formula & symmetry & theory & result \\
\hline
LaNiSn & P-62m & DFT (r2SCAN) & interband ε_2 at 3 eV 17; interband ε_2 at 5 eV 7.7 \\
HfZr2Au & P4/mmm & DFT (r2SCAN) & interband ε_2 at 3 eV 12; interband ε_2 at 5 eV 8.1 \\
SrLaPtAu & Amm2 & DFT (r2SCAN) & interband ε_2 at 3 eV 12; interband ε_2 at 5 eV 6.4 \\
CoNiAs & Pnma & DFT (r2SCAN) & interband ε_2 at 0.5 eV 49; interband ε_2 at 0.75 eV 44; interband ε_2 at 1 eV 42; interband ε_2 at 1.25 eV 32; interband ε_2 at 1.5 eV 26; interband ε_2 at 2 eV 25 \\
LaFe2B2 & I4/mmm & DFT (r2SCAN) & interband ε_2 at 0.5 eV 67; interband ε_2 at 0.75 eV 40; interband ε_2 at 1 eV 21; interband ε_2 at 1.25 eV 20; interband ε_2 at 1.5 eV 18; interband ε_2 at 2 eV 13 \\
ThMgSi2 & I41/amd & DFT (r2SCAN) & interband ε_2 at 0.5 eV 106; interband ε_2 at 0.75 eV 58; interband ε_2 at 1 eV 42; interband ε_2 at 1.25 eV 30; interband ε_2 at 1.5 eV 24; interband ε_2 at 2 eV 21 \\
Ti5Ru4In & P4/mmm & DFT (r2SCAN) & interband ε_2 at 3 eV 25; interband ε_2 at 5 eV 13 \\
YMg2SnN & P4/mmm & DFT (r2SCAN) & interband ε_2 at 0.5 eV 18; interband ε_2 at 0.75 eV 12; interband ε_2 at 1 eV 11; interband ε_2 at 1.25 eV 11; interband ε_2 at 1.5 eV 11; interband ε_2 at 2 eV 14 \\
NbMo2Si6 & C222 & DFT (r2SCAN) & interband ε_2 at 3 eV 21; interband ε_2 at 5 eV 22 \\
Nb2Au3 & I4/mmm & DFT (r2SCAN) & interband ε_2 at 3 eV 11; interband ε_2 at 5 eV 8.8 \\
Ba2LaFe2O7 & I4/mmm & r2SCAN+U & interband ε_2 at 3 eV 2.2; interband ε_2 at 5 eV 1.7 \\
BaRuSi & Cmcm & r2SCAN+rVV10 & interband ε_2 at 3 eV 6.3; interband ε_2 at 5 eV 4.7 \\
SrPd4CuSn2 & R-3m & DFT (r2SCAN) & interband ε_2 at 3 eV 6.6; interband ε_2 at 5 eV 4.8 \\
Mg2Rh5AlSi2 & P4/mbm & DFT (r2SCAN) & interband ε_2 at 0.5 eV 38; interband ε_2 at 0.75 eV 52; interband ε_2 at 1 eV 40; interband ε_2 at 1.25 eV 31; interband ε_2 at 1.5 eV 21; interband ε_2 at 2 eV 15 \\
Au3Bi & P63/mmc & DFT (r2SCAN) & interband ε_2 at 0.5 eV 68; interband ε_2 at 0.75 eV 47; interband ε_2 at 1 eV 56; interband ε_2 at 1.25 eV 48; interband ε_2 at 1.5 eV 34; interband ε_2 at 2 eV 22 \\
HfTaV2Ge2 & P4mm & DFT (r2SCAN) & interband ε_2 at 3 eV 18; interband ε_2 at 5 eV 9.2 \\